Simulation summary

## RuAl(100)/ZnSiO₃(110) interface, lattice match 2
r2SCAN+rVV10 results
closest atomic contact across the interface: 1.99 Å
interfacial dipole energy: -1.54 eV

## Pt(100)/monoclinic HfO₂(101̄) interface
r2SCAN+rVV10 results
closest atomic contact across the interface: 1.97 Å
interfacial dipole energy: 0.860 eV

## TiSi₂(010) [Cmcm]/TbN(100) interface
r2SCAN+rVV10 results
closest atomic contact across the interface: 2.03 Å
interfacial dipole energy: 0.785 eV

## LaSe(100)/SrMg₂N₂(101̄1) interface, lattice match 2
r2SCAN+rVV10 results
closest atomic contact across the interface: 2.37 Å
interfacial dipole energy: 0.632 eV

## NbB(010)/MnF₂(100) interface
r2SCAN+rVV10 results
closest atomic contact across the interface: 2.09 Å
interfacial dipole energy: -0.949 eV

## RuAl(100)/Sr₂Ta₂O₇(010) interface
r2SCAN+rVV10 results
closest atomic contact across the interface: 1.84 Å
interfacial dipole energy: 0.0289 eV

## NbB₂(101̄1)/monoclinic Al₂O₃(100) interface
r2SCAN+rVV10 results
closest atomic contact across the interface: 2.54 Å
interfacial dipole energy: 0.735 eV

## Cmcm SrSn(001) on I41/a CaWO4(101)
r2SCAN+rVV10 results
closest atomic contact across the interface: 2.45 Å
interfacial dipole energy: 0.886 eV

## PtCoO₂(011̄2)/Cu₂CdSnTe₄(101) interface
r2SCAN+rVV10 results
closest atomic contact across the interface: 2.19 Å
interfacial dipole energy: 0.211 eV

## Ca₄As₂O(001)/trigonal SiO₂(011̄1) interface
r2SCAN+rVV10 results
closest atomic contact across the interface: 2.09 Å

## ErAs(100)/ScVO₄(110) interface
r2SCAN+rVV10 results
closest atomic contact across the interface: 2.24 Å
interfacial dipole energy: -1.06 eV

## Al(111)/CdP₂(110) interface, lattice match 3
r2SCAN+rVV10 results
closest atomic contact across the interface: 2.46 Å
interfacial dipole energy: 0.196 eV

## YB₂(101̄1)/SiO₂(001) [I4̄2d] interface
r2SCAN+rVV10 results
closest atomic contact across the interface: 1.48 Å

## LuTaO₄(010)/Si(111) interface
r2SCAN+rVV10 results
closest atomic contact across the interface: 1.71 Å

## ScB₂(101̄1)/ZnWO₄(010) interface
r2SCAN+rVV10 results
closest atomic contact across the interface: 1.43 Å
interfacial dipole energy: -0.168 eV

## ZrTe₃(001)/Ca₂V₂O₇(001) interface
r2SCAN+rVV10 results
closest atomic contact across the interface: 2.97 Å
interfacial dipole energy: 0.0474 eV

## Nb(110)/ZnAl₂O₄(110) interface
r2SCAN+rVV10 results
closest atomic contact across the interface: 2.16 Å
interfacial dipole energy: 0.377 eV

## InSb(110)/Ga₃PO₇(112̄0) interface
r2SCAN+rVV10 results
closest atomic contact across the interface: 2.10 Å

## PtSn(101̄1)/monoclinic Ga₂O₃(100) interface
r2SCAN+rVV10 results
closest atomic contact across the interface: 2.23 Å
interfacial dipole energy: 0.326 eV

## TiAl(001)/RbCl(100) interface, lattice match 2
r2SCAN+rVV10 results
closest atomic contact across the interface: 2.68 Å
interfacial dipole energy: 2.81 eV

## P213 RhSi(110) on Pnma GeSe(100), fit 2
r2SCAN+rVV10 results
closest atomic contact across the interface: 2.52 Å
interfacial dipole energy: 0.534 eV

## Nb(110)/Mg₃BN₃(101̄0) interface
r2SCAN+rVV10 results
closest atomic contact across the interface: 1.94 Å
interfacial dipole energy: 1.96 eV

## Nb₂B₃(010)/cubic CdS(110) interface
r2SCAN+rVV10 results
closest atomic contact across the interface: 2.42 Å
interfacial dipole energy: -0.596 eV

## tetragonal MoO₂(100)/PrOI(001) interface
r2SCAN+rVV10 results
closest atomic contact across the interface: 3.27 Å
interfacial dipole energy: 0.102 eV

## Ti₃Al(0001)/Ba₃P₂O₈(0001) interface
r2SCAN+rVV10 results
closest atomic contact across the interface: 2.20 Å
interfacial dipole energy: 4.65 eV

## P4/nmm HfSiS(001) on F-43m BP(110)
r2SCAN+rVV10 results
closest atomic contact across the interface: 3.27 Å
interfacial dipole energy: -0.367 eV

## Nb(110)/rhombohedral MoS₂(0001) interface
r2SCAN+rVV10 results
closest atomic contact across the interface: 2.46 Å
interfacial dipole energy: -0.194 eV

## Nd₂O₂S(0001)/Si(111) interface, lattice match 2
r2SCAN+rVV10 results
closest atomic contact across the interface: 1.69 Å

## Pbcn FeAl3Si2(001) on F-43m ZnTe(100)
r2SCAN+rVV10 results
closest atomic contact across the interface: 2.44 Å
interfacial dipole energy: 0.891 eV

## Cu(111)/cubic LaAlO₃(110) interface, lattice match 2
r2SCAN+rVV10 results
closest atomic contact across the interface: 2.06 Å
interfacial dipole energy: 1.23 eV

## TiN(100)/SrCaSi(100) interface
r2SCAN+rVV10 results
closest atomic contact across the interface: 2.61 Å
interfacial dipole energy: 0.585 eV

## Ba₂OTe(001)/Cu₃TaSe₄(100) interface
r2SCAN+rVV10 results
closest atomic contact across the interface: 2.49 Å